Computed values

We ran DFT-HSE06 on InW3Te3 in P63/m and found that its calculated band-gap energy (incl. SOC) is 0.00 eV.
We ran DFT-r2SCAN on tetragonal titanium gallium antimonide (Ti<sub>5</sub>GaSb<sub>2</sub>) in I4/mcm and found that its calculated band-gap energy (incl. SOC) is 0.00 eV.
When TiTaN in P3m1 is calculated with DFT-HSE06, the calculated band-gap energy (incl. SOC) is 0.00 eV.
We ran DFT-r2SCAN on tetragonal strontium nickel iridium boride (SrNiIrB<sub>2</sub>) in I-4m2 and found that its calculated band-gap energy (incl. SOC) is 0.00 eV.
When trigonal actinium protactinium platinum germanide (AcPaPt<sub>2</sub>Ge<sub>2</sub>) in P-3m1 is calculated with DFT-HSE06, the calculated band-gap energy (incl. SOC) is 0.00 eV.
When tetragonal intermetallic Sr<sub>2</sub>Rh<sub>3</sub>AgBi<sub>4</sub> in P-4m2 is calculated with r2SCAN+rVV10, the calculated band-gap energy (incl. SOC) is 0.00 eV.
When Zr(IO3)4 in P4/n is calculated with DFT-HSE06, the calculated band-gap energy (incl. SOC) is 4.73 eV.
When Na2Pb2OsO6 in C2/m is calculated with DFT-r2SCAN, the calculated band-gap energy (incl. SOC) is 0.00 eV.
When orthorhombic intermetallic Ag<sub>5</sub>Au<sub>6</sub>Ga in Immm is calculated with DFT-r2SCAN, the calculated band-gap energy (incl. SOC) is 0.00 eV.
When cubic intermetallic Y<sub>12</sub>Cu<sub>6</sub>Bi in Im-3 is calculated with DFT-r2SCAN, the calculated band-gap energy (incl. SOC) is 0.00 eV.
We ran DFT-r2SCAN on monoclinic intermetallic Ti<sub>3</sub>Rh<sub>2</sub>Pt<sub>2</sub> in C2/m and found that its calculated band-gap energy (incl. SOC) is 0.00 eV.
When monoclinic Am<sub>2</sub>O<sub>2</sub>I in C2/m is calculated with DFT-r2SCAN, the calculated band-gap energy (incl. SOC) is 0.00 eV.